Calculated properties

Crystal, Case, Method, Remark, Result
adsorbed Rh(C2H4)2(acac) on the rhodium (100) surface, acac: acetylacetonate, r2SCAN+rVV10//rev-vdW-DF2, the same calculation in rev-vdW-DF2 missed its lab check, "adsorption energy E_ads (negative = bound) -3.74 eV; formation energy taking Rh(s), CH4(g), H2O(g) and H2(g) as the reference states 7.40 eV"
"MgCp2 adsorbed on chlorinated rutile TiO2(110), with 2.6 terminal Cl and 2.6 bridging Cl per nm²", "coverage 0.87 per nm², intact", rev-vdW-DF2//r2SCAN+rVV10, not checked against measurements; depends on the slab's thickness, adsorption energy (negative if bound) -0.82 eV
SiH3Cl adsorbed on the Si-terminated NiSi2(111) surface pre-covered by 9.5 Cl nm⁻², 1.15 nm² cell, RPBE//rev-vdW-DF2, the same calculation in rev-vdW-DF2 missed its lab check on clean surfaces; the surface itself rearranges, "adsorption energy E_ads (negative = bound) 0.12 eV; E_ads − E_ads(clean surface), positive if weaker -0.02 eV"
Ru(CH2CHCHCH2)(CO)3 adsorbed on Ru(0001) precovered with 10.1 H per nm², 1.59 nm² cell, rev-vdW-DF2, this method missed its lab check on clean surfaces; a ligand is bound by another atom than usual; the search may have missed a lower arrangement of the layer, "adsorption energy E_ads (negative = bound) -3.45 eV; E_ads − E_ads(clean surface), positive if weaker 0.78 eV"
Co(EtCp)2 adsorbed on Si-terminated CoSi2(111) precovered with 6.1 Co per nm², 1.49 nm² cell, RPBE//rev-vdW-DF2, the same calculation in rev-vdW-DF2 missed its lab check on clean surfaces, adsorption energy E_ads (negative = bound) -0.14 eV
"Ni(CH2CHCH2)2/NiSi(111) adsorption system (Ni/Si-terminated, precovered with 2.6 Si atoms nm⁻²)", 1.16 nm² cell, r2SCAN+rVV10//rev-vdW-DF2, the same calculation in rev-vdW-DF2 missed its lab check on clean surfaces, "adsorption energy E_ads (negative = bound) -1.97 eV; E_ads − E_ads(clean surface), positive if weaker 1.59 eV"
SiCl4 adsorbed on the Si-terminated NbSi2(10-12) surface pre-covered by 5.2 I nm⁻², 1.53 nm² cell, r2SCAN+rVV10//rev-vdW-DF2, the same calculation in rev-vdW-DF2 missed its lab check on clean surfaces, "adsorption energy E_ads (negative = bound) -0.48 eV; E_ads − E_ads(clean surface), positive if weaker -0.07 eV"
Si(CH3)3(OC(CH3)(CHC(CH3)(O))) adsorbed on Pt(111), -, rev-vdW-DF2, this method missed its lab check, "adsorption energy E_ads (negative = bound) -1.81 eV; formation energy relative to CH4(g), H2O(g), SiH4(g) and H2(g) 3.89 eV"
Al(C2H5)F2 on Al/Ru-terminated RuAl(110), -, r2SCAN+rVV10//rev-vdW-DF2, the same calculation in rev-vdW-DF2 missed its lab check; the slab's lower magnetic state isn't used, "adsorption energy E_ads (negative = bound) -2.19 eV; formation energy taking Al(s), CH4(g), HF(g) and H2(g) as the reference states -3.31 eV"
adsorbed HCOOH on Mo(321) with preadsorbed CH2CHCH2 at 2.7 per nm², 1.11 nm² cell, optB88-vdW//rev-vdW-DF2, the same calculation in rev-vdW-DF2 missed its lab check on clean surfaces, "adsorption energy E_ads (negative = bound) -1.67 eV; E_ads − E_ads(clean surface), positive if weaker 0.09 eV"
Al(N(CH3)2)2Cl adsorbed on Al/Cu-terminated θ-CuAl2(101), -, rev-vdW-DF2, this method missed its lab check, adsorption energy E_ads (negative = bound) -2.47 eV; E_f [Al(s)/CH4(g)/NH3(g)/HCl(g)/H2(g) references] -0.28 eV
Al(MeC(NMe)2)I2 adsorbed on Al-terminated NiAl(100), "Me-amd: N,N'-dimethylacetamidinate", rev-vdW-DF2, this method missed its lab check; a bond is so stretched that an adsorbate may be little more than its pieces, adsorption energy E_ads (negative = bound) -3.68 eV; E_f [Al(s)/CH4(g)/NH3(g)/HI(g)/H2(g) references] -2.49 eV
CH4 adsorbed on (2×2)-reconstructed GaAs(100) ending in As-S pairs, "coverage 0.78 per nm², intact", RPBE-D3//r2SCAN+rVV10, not checked against measurements, adsorption energy (negative if bound) -0.19 eV
H2 on Al/Ir-terminated IrAl(110) with 2.9 preadsorbed N(CH3)2 per nm², 1.02 nm² cell, r2SCAN+rVV10//rev-vdW-DF2, the same calculation in rev-vdW-DF2 missed its lab check on clean surfaces, adsorption energy E_ads (negative = bound) -0.07 eV
"EtSH adsorbed on Ge(100)-(2×1), with one SH and one H on each dimer, and every SH on the same side of the row", "coverage 0.78 per nm², intact", r2SCAN+rVV10, not checked against measurements, adsorption energy (negative if bound) -0.43 eV
SiH2Br2 adsorbed on Si-terminated Mo5Si3(110), -, rev-vdW-DF2, this method missed its lab check, "adsorption energy E_ads (negative = bound) -1.48 eV; formation energy relative to HBr(g), SiH4(g) and H2(g) -3.00 eV"
SiH4 at Si-terminated MoSi2(112) (tetragonal polymorph) precovered by 4.0 PF3 per nm², 1.24 nm² cell, RPBE//rev-vdW-DF2, the same calculation in rev-vdW-DF2 missed its lab check on clean surfaces; the surface itself rearranges; the layer rearranges into a lower form than its reference; an adsorbed state may be short-lived; the layer has a lower arrangement that the search missed; the search may have missed a lower arrangement of the layer, "adsorption energy E_ads (negative = bound) 0.10 eV; E_ads − E_ads(clean surface), positive if weaker -0.01 eV"
H2 adsorbed on the Al-terminated Al3Ta(110) surface pre-covered by 10.0 C nm⁻², 1.4 nm² cell, RPBE//rev-vdW-DF2, the same calculation in rev-vdW-DF2 missed its lab check on clean surfaces; the surface itself rearranges; the layer rearranges into a lower form than its reference; may include a further rebuilding of the surface, "adsorption energy E_ads (negative = bound) 0.01 eV; E_ads − E_ads(clean surface), positive if weaker 0.00 eV"
BF3 adsorbate on a clean bixbyite In2O3(111) slab, "coverage 0.56 per nm², intact", rev-vdW-DF2//r2SCAN+rVV10, not checked against measurements, adsorption energy (negative if bound) -1.65 eV
"AlMe2(OiPr) adsorbed on aminated monoclinic HfO2(001), with 3.8 bridging NH2 and 3.8 bridging OH per nm²", "coverage 0.95 per nm², intact", rev-vdW-DF2//r2SCAN+rVV10, "not checked against measurements; counts from the monomer, though the vapour can be largely dimers; the surface is metastable, as it has a lower form", adsorption energy (negative if bound) -2.03 eV
"Cl-precovered (8.8 atoms/nm²), Si-terminated C54-TiSi2(111) with adsorbed Si2Cl6", 1.36 nm² cell, optB88-vdW//rev-vdW-DF2, the same calculation in rev-vdW-DF2 missed its lab check on clean surfaces; the surface itself rearranges; the layer rearranges into a lower form than its reference; the layer has a lower arrangement that the search missed; the search may have missed a lower arrangement of the layer; may include a further rebuilding of the surface, "adsorption energy E_ads (negative = bound) -0.65 eV; E_ads − E_ads(clean surface), positive if weaker -0.01 eV"
adsorbed MoO2Cl2 on the silicon-terminated (110) surface of Mo3Si already bearing 7.4 CH3 per square nanometer, 1.35 nm² cell, rev-vdW-DF2, "this method missed its lab check on clean surfaces; the surface itself rearranges; the layer rearranges into a higher form than its reference, and a lower one may exist; the layer has a lower arrangement that the search missed", adsorption energy E_ads (negative = bound) -1.26 eV
RuCl4 adsorbed on Ru/Si-terminated CsCl-type RuSi(110) precovered with 7.2 CH3 per nm², 0.97 nm² cell, optB88-vdW//rev-vdW-DF2, "the same calculation in rev-vdW-DF2 missed its lab check on clean surfaces; the surface itself rearranges; the layer rearranges into a higher form than its reference, and a lower one may exist", "adsorption energy E_ads (negative = bound) -1.70 eV; E_ads − E_ads(clean surface), positive if weaker 2.57 eV"
"amorphous Ta2O5 bearing 4.7 OH per nm², with adsorbed SiH2Cl2", "coverage 0.79 per nm², intact", rev-vdW-DF2//r2SCAN+rVV10, "not checked against measurements; one small patch, and a learned potential made the glass; the surface is metastable, as it has a lower form; at best metastable, as a reacted form is lower in r2SCAN+rVV10", adsorption energy (negative if bound) -0.80 eV